DFT (r2SCAN) predicts that SrRhAl4Si2 (R-3m, No. 166) has a net magnetic moment μ of 0.0 μB per atom.
Boltzmann equation in the hybrid HSE06 predicts that KNi2CoO6 (Cmcm, No. 63) (temperature: 300) has a mean phonon thermal conductivity at room temperature from Boltzmann transport with the HSE06 hybrid functional of 41.68 W m⁻¹ K⁻¹, a κ_L along the lowest-κ direction at room temperature (HSE06, BTE) of 1.93 W m⁻¹ K⁻¹, a ratio of maximum to minimum directional lattice thermal conductivity at room temperature from the Boltzmann transport equation with HSE06 of 34.23, a mean frequency-normalised phonon linewidth at room temperature from HSE06 Boltzmann transport of 0.69 % and an off-diagonal share of the lattice thermal conductivity at room temperature in an HSE06 BTE calculation of 1.99 %.
DFT (r2SCAN) predicts that Li4Au2InSn (P4/mmm, No. 123) has a rigidity modulus of 16 GPa and a Young's modulus of elasticity of 43 GPa.
r2SCANh predicts that LaHoTi2O5S2 (I4mm, No. 107) (remark: 4f moments left out) has a net magnetic moment μ of 0.0 μB per atom.